Crystal  Space group  Case  Method  Remark  Result
intermetallic La3Cu2Zn(110) surface  P4/mmm, No. 123  5.1 Å thick layer  PET-OMAD-S (machine-learned potential)  -  surface energy γ 0.7 J/m^2
magnesium tantalum oxide Mg2Ta2O7  P-1, No. 2  (010) surface, 5.1 Å thick layer  HSE06  -  surface energy γ 0.8 J/m^2
zirconium titanium vanadium carbide ZrTi3V2C6  C2/m, No. 12  -  MACE-MPA-0 (machine-learned potential)  -  minimum optical phonon frequency ω_min at the Γ point (imaginary modes negative) 160.8 cm-1
gallium aluminum antimonide Ga2AlSb3  Cmc2_1, No. 36  -  PBEsol  -  volume 29 Å^3/atom
Na2LiRhH6  Fm-3m  -  LAK  doubtful: it includes the strain energy of another functional's geometry  formation energy per atom -0.5 eV atom⁻¹
lanthanum nickel copper silicide La2NiCuSi4  C2, No. 5  -  r2SCAN+SOC  -  average DOS within approximately ±0.4 eV of the Fermi level 0.298 states/eV per atom
strontium platinum oxide SrPtO3  R-3, No. 148  (10-11) surface, 9.2 Å thick layer  HISS  -  CBM depth below vacuum 4.3 eV
hafnium niobium indium carbide HfNbInC  P-3m1, No. 164  -  r2SCAN  -  unit-cell edge length a 3.247 Å; cell length c 14.61 Å; ρ 9.918 g cm⁻³; mean distance to the closest neighbouring atom 2.432 Å; smallest interatomic separation 2.209 Å